Calculated properties

Task: estimate the DFT (r2SCAN) result for beta-WP2.
Answer: net spin moment 0.00 μB/atom

Task: estimate the DFT (r2SCAN) result for RbTaO2(OH)2 [P31m].
Answer: net spin moment 0.00 μB/atom

Task: estimate the DFT (r2SCAN) result for LaCd2SbO6 [Pc].
Answer: net spin moment 0.00 μB/atom

Task: estimate the DFT (PBEsol) result for perovskite-type CeRh3B.
Answer: net spin moment 0.00 μB/atom

Task: estimate the DFT (r2SCAN) result for NaAu(CN)2 [R-3m].
Answer: net spin moment 0.00 μB/atom

Q: What does DFT (r2SCAN) give for ordered Ga0.5Al0.5F3 [Imma]?
A: The net spin moment is 0.00 μB/atom.

Q: What does r2SCAN+rVV10 give for TiSnO4 [C2/m]?
A: The net spin moment is 0.00 μB/atom.

Q: What does DFT (r2SCAN) give for RhBe3 [Pm-3n]?
A: The net spin moment is 0.00 μB/atom.